* SiH3SiH2* → SiH3* + SiH2* on hex. MoSi2(10-11) (Si-term.): harmonic transition-state theory on RPBE//rev-vdW-DF2 (remark: a bond is so stretched that an adsorbate may be little more than its pieces; further bonds break past the saddle) log10(k_f/s⁻¹) at 200 °C 12.5, log10(k_f/s⁻¹) at 300 °C 12.7, log10(k_f/s⁻¹) at 400 °C 13.0
* added V atom in a-SiO2, q = +1, mean over supercells: r2SCAN+rVV10 on r2SCAN geometries (remark: the same calculation in r2SCAN missed its lab check; a learned potential made the glass) barrier for 10 Å migration out of its deepest site 0.82 eV
* the gas-phase dissociative ionization e⁻ + AlHI2 → AlI2 + H⁺ + 2 e⁻: r2SCAN-D4//ωB97X-D3(BJ) (remark: not checked against measurements) 0 K thermochemical threshold energy 16.81 eV
* amorphous Si2N2O with 1.7 NH2, 3.4 OH and 3.4 NH per nm², etch step (*NH)2(*O)SiF + HF(g) + H2O(g) → (*NH)(*O)SiF2 + *NH2 + H2O(g) (HF breaking the Si-N back bond, with H2O as the proton's relay), at the Si that starts bonded to F at 1.59, O at 1.64, N at 1.69 and N at 1.71 Å, whose 1.71 Å bond breaks, 1.18 nm² cell: r2SCAN+rVV10 (remark: one patch of a glass that a learned potential made; one site of one small amorphous model; the surface is metastable, as it has a lower form) lower bound on the magnitude of the TS imaginary frequency 247 cm^-1